compound & symmetry & case & theory & result \\
\hline
cubic Ir (iridium) & Fm3̄m & rhenium atoms randomly occupying iridium lattice sites, 2.9 defects per 100 lattice sites & GGA-PBEsol & shortest Re–Re distance 2.71 Å; shortest Re–Ir distance 2.67 Å; shortest Ir–Ir distance 2.67 Å \\
RuAl & Pm-3m & randomly placed Re atoms on Al sites, 11.8 per 100 lattice sites, or 24% of the Al sites & GGA-PBEsol & shortest Re–Re distance 2.66 Å; shortest Re–Al distance 2.86 Å; shortest Re–Ru distance 2.46 Å; shortest Al–Al distance 2.87 Å; shortest Al–Ru distance 2.49 Å; shortest Ru–Ru distance 2.82 Å \\